According to N12, SnGe2C3Si2 [#1] has a mean atomic volume of 13.9 Å^3/atom.
At the MS-PBEl level, WCo4Ti5 [#123] (remark: doubtful: it includes the strain energy of another functional's geometry) shows a formation energy from the elements of -0.30 eV per atom.
At the DD-RSH-CAM level, O2BrF [#9] shows a calculated E_gap of 7.10 eV.
According to r2SCAN+D3(BJ), C6H11NS5 [P1] has a density of 1.591 g/cm³, a nearest-neighbor distance averaged over all atoms of 1.220 angstrom, a lattice parameter a of 6.420 angstrom, a cell parameter along the b axis of 6.993 angstrom, a c of 7.498 angstrom and a first-shell ⟨d⟩ at the S site of 1.482 angstrom.